Calculated properties

1. Eu₂Os₂RuGa₁₀ [P4/mbm]: PBE+U atomic volume 18 Å³ per atom